Calculated properties

| crystal | space group | functional | result |
|---|---|---|---|
| CaGaSiH | P3m1, trigonal | DFT-r2SCAN | electron density of states mass 0.92 m_e; effective density of conduction states at 300 K 2.2e+19 per cm³; distance to the next conduction band 1.02 eV; hole mass 0.42 m_e; hole density of states mass 0.41 m_e; effective density of valence states at 300 K 6.7e+18 per cm³ |
| protactinium molybdenum silicide (Pa<sub>2</sub>MoSi<sub>2</sub>) | P4/mbm, tetragonal | DFT-r2SCAN | states at Fermi level with spin-orbit coupling 0.93 per eV per atom |
| Ca<sub>2</sub>OsIO<sub>6</sub> | C2/m, monoclinic | DFT-r2SCAN | mean Bader basin volume (Ca) 12.2 Å³; mean Bader basin volume (Os) 9.4 Å³; mean Bader basin volume (I) 32.4 Å³; mean Bader basin volume (O) 13.7 Å³ |
| Sc3Ni3Si | C2/m | DFT-r2SCAN | nearest neighbours (Ni–Si) 2.25 Å; nearest neighbours (Ni–Ni) 2.36 Å; nearest neighbours (Sc–Ni) 2.68 Å; nearest neighbours (Sc–Si) 2.70 Å |